Computed values

r2SCAN+D3(BJ) predicts that As substituting for Sb in SrCdSbBr in R-3m (1 in 8) has a unit-cell parameter a of 4.695 Å, a unit-cell parameter c of 39.69 Å, a ⟨dNN⟩ (dopant site, 7-fold coordination) of 3.000 Å and a relative change in volume per atom of -0.737 %. DFT (LDA) predicts that ZrIrPtZn in I-4m2, #119 has a density of states within about 0.4 eV of the Fermi energy of 0.317 states/eV per atom. DFT-PBEsol predicts that substitutional In on the Mn site in cubic perovskite TlMnCl3 (1/6 substitution) has a M_tot per cell of 4 Bohr magnetons and a largest on-site spin moment of 4.271 Bohr magnetons. ωB97X predicts that Mg6TiO8 in Fm-3m, #225 has a calculated maximum bandgap in the neighbourhood of the Fermi energy of 10.59 eV and a calculated gap between the highest occupied and lowest unoccupied levels of 10.59 eV. DFT (LDA) predicts that substitutional P on the Se site (site 5 of 5) in Hg6SSe5 in P1, #1 (1/10 substitution) (remark: doubtful: it includes the strain energy of another functional's geometry) has an energy of substitution of 0.80 eV. DFT-r2SCAN gives a (001)-oriented Ca2FeN2 surface in C2/m, #12 (11.2 Å thick film) (remark: not the ground state) an IP of 1.52 eV. DFT-r2SCAN predicts that FePt3 in I4/mmm, #139 has a density of states within about 0.2 eV of the Fermi energy of 0.833 states/eV per atom, an average Fermi velocity of 3.243 10⁵ m/s, a spin polarization near the Fermi level of -20.74 % and a largest on-site spin moment of 3.434 Bohr magnetons. Experiment gives FePt3 (Cu3Au type, Pm-3m) an ordered moment of 3.3 μB (for Fe, 0 K, saturation moment). DFT-HSE06 gives a (110) film of La2AgCu (about 8 Å thick) a WF of 2.94 eV. DFT-PBEsol predicts that a neutral Hf-site vacancy (next to 10 Cu, 2 Ga and 2 Hf) in Hf2Cu3Ga in Fmmm, #69 (relative to the pure elements, supercell of 36 atoms) has an E_form of 2.70 eV. PET-OMat-S (machine-learned potential) gives a neutral Pt-on-Mn antisite defect in Mn2PtNi5 in Pbam, #55 (relative to the pure elements, supercell of 32 atoms) an E_form of 0.62 eV. DFT-HSE06 predicts that substitutional Ce on the Ti site in Ti3Sn in Pm-3m, #221 (1/24 substitution) has an energy of substitution of 0.50 eV. DFT-r2SCAN gives a neutral Hf-site vacancy in YHfGe in P4/nmm, #129 (24-atom host supercell) an average outward displacement of the defect's nearest neighbors of -0.091 Å and a largest displacement magnitude among host-lattice atoms of 0.250 Å. WC gives La8Co3Pd in R-3m, #166 a density of states within about 0.4 eV of the Fermi energy of 1.014 states/eV per atom. LAK predicts that a neutral Bi vacancy in Hf6SiBi2 in P31m (27-atom cell) has a density of states within about 0.4 eV of the Fermi energy of 0.527 states/eV per atom. r2SCAN+D3(BJ) gives the (0001) surface of Sc3S2 in R-3c (11.7 Å film) a surface energy σ of 1.49 J/m2. DFT-r2SCAN predicts that a (311)-oriented fluorite-type PtSn2 surface (9.7 Å thick film) has a surface energy σ of 0.76 J/m2. r2SCAN-L predicts that substitutional Ta on the vanadium site (site 1 of 3) in V3Cr4 in R3m, #160 (1/12 substitution) has a density of states within about 0.4 eV of the Fermi energy of 0.870 states/eV per atom. MACE-MPA-0 (machine-learned potential) predicts that substitutional Cu on the Pd site in PtPd3In4 in R3, #146 (1/12 substitution) has an energy of substitution of 1.21 eV. HSE12s predicts that a (010)-oriented SrSiO3 surface in Pna21, #33 (11.3 Å thick film) has a calculated VBM–CBM gap of 5.55 eV. DFT-PBEsol gives Br substituting for Te (site 1 of 2) in Y8GeP3Te4 in R-3m (1 in 8) a density of states within about 0.4 eV of the Fermi energy of 0.340 states/eV per atom. DFT (LDA) predicts that the (010) surface of V3B4 in Immm (6.0 Å film) has a net magnetic moment μ of 0.16 μB/atom. DFT-HSE06 predicts that a (010)-oriented K2HgTe2 surface in C2/m, #12 (10.6 Å thick film) has an electron affinity of 2.66 eV. DFT-PBEsol gives the (100) surface of TmVO4 in I41/amd (7.1 Å film) a mean NN distance of 1.784 Å, a slab thickness d between the centres of the outermost atoms of 6.055 Å and a shortest nearest-neighbor distance of 1.656 Å. DFT-HSE06 predicts that a slab model of the (100) surface of Sr6MgAg (thickness ≈ 9 Å, indexed as {110} in the underlying tetragonal cell, Cd substituted for the outermost Mg) has a calculated VBM–CBM gap of 0.00 eV.